Hg5Se4Te in P3m1 by r2SCAN => ΔE_f -0.21 eV/atom